DFT results

Calculations on a Co2ScTi(110) slab in P4/mmm (4.2 Å thick film) with DFT-r2SCAN (remark: doubtful) yield a mean nearest-neighbour distance of 2.409 angstrom, a separation of the film's two opposite outermost atomic planes of 2.484 angstrom and a separation of the closest pair of atoms of 2.338 angstrom.
With DFT-HSE06, we obtain for a thin (110)-oriented layer of Pt2SrZr (thickness ≈ 10 Å, indices referred to the ordered cell, Ba substituted for the outermost Sr) a calculated VBM–CBM gap of 0.0 eV.